Simulation summary

Within ωB97M-V/SMD//B3LYP-D4 with 12 explicit outer waters, the aqueous equilibrium [Ce(H2O)8]³⁺ + C5H7NO4²⁻ ⇌ [Ce(C5H7NO4)(H2O)5]⁺ + 3 H2O (ligand, in any protonation state: L-glutamate) (remark: this method missed its lab check; the method's mean absolute error on like measurements is 2.5 log units) is found to have a log10 of the association constant at 25 °C of 8.3 and a standard free energy of reaction (ΔG°_r, 25 °C) of -47.2 kJ/mol.
HCOOH* → HCOO* + H* on Ru(0001) precovered with 1.3 cod nm⁻² (1.59 nm² cell, cod: 1,5-cyclooctadiene) was studied in r2SCAN+rVV10//rev-vdW-DF2 (remark: the same calculation in rev-vdW-DF2 missed its lab check on clean surfaces' barriers; the clean surface's cell may differ in width), where its transition-state energy relative to that on the clean surface, both referenced to the gas phase equals 0.00 eV.
a 4-layer GaSe stack in AbbA BccB CbbC AccA stacking order (anion positions in capital letters, lowest atomic plane first) was studied in rev-vdW-DF2 (remark: not checked against measurements; sensitive to the choice of valence shells), where its Eb per interface equals 15.59 meV/Å^2.
N at the Σ9 (114)[1-10] symmetric tilt grain boundary in bcc W (interstitial, 4.69 solute atoms per nm²) was studied in PBEsol + Landauer transport (remark: the same calculation in r2SCAN missed its lab check on pure metals' clean boundaries; the solute changed the boundary's structure; the functionals differ widely on the added resistance; may not be converged), where its segregation-induced change in GB specific resistance equals 0.31 fΩ m², its RA product equals 1.53 fΩ m², its average electron reflection coefficient equals 59.3 % and its Landauer conductance per unit area equals 0.3869 ×10¹⁵ S/m².